Simulation summary

At the r2SCAN level, Nb3Cu4Si4 in Immm shows a free-carrier plasma energy without interband screening of 2.78 eV, a lowest principal unscreened plasma frequency of 2.18 eV, a position of the lowest plasmon resonance of 18.98 eV, a solar absorptance αs (opaque) of 48 %, a visible transmittance T_vis at a film thickness of 10 nm of 21 % and a spectral width of the indefinite-permittivity range of 0.00 eV.
At the r2SCAN level, Ti3P-type Nb3Si in P4_2/n shows a free-carrier plasma energy without interband screening of 1.99 eV, a position of the lowest plasmon resonance of 20.55 eV, a solar absorptance αs (opaque) of 39 %, a visible transmittance T_vis at a film thickness of 10 nm of 18 %, a spectral width of the indefinite-permittivity range of 0.00 eV and an average interband dielectric loss factor ε″ over the 800–2500 nm band of 54.
According to r2SCAN, Mg2Rh5B2Sb in P4/mbm has a free-carrier plasma energy without interband screening of 2.22 eV, a lowest principal unscreened plasma frequency of 2.16 eV, a position of the lowest plasmon resonance of 20.53 eV, a solar absorptance αs (opaque) of 47 %, a visible transmittance T_vis at a film thickness of 10 nm of 25 % and a spectral width of the indefinite-permittivity range of 0.00 eV.
According to r2SCAN, La3Sc2Ga4 in C2/m has a free-carrier plasma energy without interband screening of 2.06 eV, a lowest principal unscreened plasma frequency of 1.70 eV, a position of the lowest plasmon resonance of 12.67 eV, a −Re(ε)/Im(ε) at a wavelength of 633 nm of 0.00, a solar absorptance αs (opaque) of 45 % and a visible transmittance T_vis at a film thickness of 10 nm of 26 %.
At the r2SCAN level, Ca6AgZn in I4/mmm shows a free-carrier plasma energy without interband screening of 4.10 eV, a position of the lowest plasmon resonance of 9.39 eV, a −Re(ε)/Im(ε) at a wavelength of 633 nm of 2.3, a solar absorptance αs (opaque) of 27 %, a visible transmittance T_vis at a film thickness of 10 nm of 65 % and a spectral width of the indefinite-permittivity range of 0.00 eV.
At the r2SCAN level, Ce2ScB6C3 in P6/mmm shows a free-carrier plasma energy without interband screening of 3.27 eV, a position of the lowest plasmon resonance of 17.24 eV, a −Re(ε)/Im(ε) at a wavelength of 633 nm of 0.06, a solar absorptance αs (opaque) of 48 %, a visible transmittance T_vis at a film thickness of 10 nm of 28 % and a spectral width of the indefinite-permittivity range of 0.00 eV.
According to r2SCAN, BaIr2P2 in C2/c has a free-carrier plasma energy without interband screening of 2.37 eV, a lowest principal unscreened plasma frequency of 1.96 eV, a position of the lowest plasmon resonance of 15.21 eV, a solar absorptance αs (opaque) of 54 %, a visible transmittance T_vis at a film thickness of 10 nm of 34 % and a spectral width of the indefinite-permittivity range of 0.00 eV.
According to r2SCAN, Ca8Au2Al in C2/m has a free-carrier plasma energy without interband screening of 2.31 eV, a lowest principal unscreened plasma frequency of 2.16 eV, a position of the lowest plasmon resonance of 10.24 eV, a −Re(ε)/Im(ε) at a wavelength of 633 nm of 0.85, a solar absorptance αs (opaque) of 34 % and a visible transmittance T_vis at a film thickness of 10 nm of 43 %.
According to r2SCAN, FeNi6As in P4/mmm has a free-carrier plasma energy without interband screening of 4.32 eV, a lowest principal unscreened plasma frequency of 3.96 eV, a position of the lowest plasmon resonance of 16.68 eV, a −Re(ε)/Im(ε) at a wavelength of 633 nm of 0.45, a solar absorptance αs (opaque) of 34 % and a visible transmittance T_vis at a film thickness of 10 nm of 17 %.
According to r2SCAN, LaY3Pt2 in Pmc21 has a free-carrier plasma energy without interband screening of 2.13 eV, a lowest principal unscreened plasma frequency of 1.70 eV, a position of the lowest plasmon resonance of 12.35 eV, a −Re(ε)/Im(ε) at a wavelength of 633 nm of 0.14, a solar absorptance αs (opaque) of 46 % and a visible transmittance T_vis at a film thickness of 10 nm of 31 %.
At the r2SCAN level, Hf2Mo3Si in P6_3/mmc shows a free-carrier plasma energy without interband screening of 4.21 eV, a lowest principal unscreened plasma frequency of 4.05 eV, a position of the lowest plasmon resonance of 20.69 eV, a solar absorptance αs (opaque) of 38 %, a visible transmittance T_vis at a film thickness of 10 nm of 16 % and a spectral width of the indefinite-permittivity range of 0.00 eV.
At the r2SCAN level, Mg5AuZn2 in I4/mcm shows a free-carrier plasma energy without interband screening of 5.24 eV, a position of the lowest plasmon resonance of 11.12 eV, a −Re(ε)/Im(ε) at a wavelength of 633 nm of 2.2, a solar absorptance αs (opaque) of 15 %, a visible transmittance T_vis at a film thickness of 10 nm of 22 % and a spectral width of the indefinite-permittivity range of 0.00 eV.
At the r²SCAN+rVV10 level, Y5GeBi4 in I4/m shows a free-carrier plasma energy without interband screening of 2.98 eV, a position of the lowest plasmon resonance of 14.86 eV, a solar absorptance αs (opaque) of 58 %, a visible transmittance T_vis at a film thickness of 10 nm of 44 %, a spectral width of the indefinite-permittivity range of 0.00 eV and an average interband dielectric loss factor ε″ over the 800–2500 nm band of 18.
At the r2SCAN level, CuSeS in P2/m shows a free-carrier plasma energy without interband screening of 4.67 eV, a lowest principal unscreened plasma frequency of 4.05 eV, a position of the lowest plasmon resonance of 19.49 eV, a solar absorptance αs (opaque) of 52 %, a visible transmittance T_vis at a film thickness of 10 nm of 69 % and a spectral width of the indefinite-permittivity range of 0.00 eV.
According to r2SCAN, V4AlSnC2 in P-6m2 has a free-carrier plasma energy without interband screening of 3.72 eV, a lowest principal unscreened plasma frequency of 1.71 eV, a position of the lowest plasmon resonance of 18.03 eV, a solar absorptance αs (opaque) of 46 %, a visible transmittance T_vis at a film thickness of 10 nm of 23 % and a spectral width of the indefinite-permittivity range of 0.00 eV.
According to r2SCAN, Au2GaGe in R3m has a free-carrier plasma energy without interband screening of 7.64 eV, a lowest principal unscreened plasma frequency of 7.39 eV, a position of the lowest plasmon resonance of 11.35 eV, a −Re(ε)/Im(ε) at a wavelength of 633 nm of 1.5, a solar absorptance αs (opaque) of 19 % and a visible transmittance T_vis at a film thickness of 10 nm of 18 %.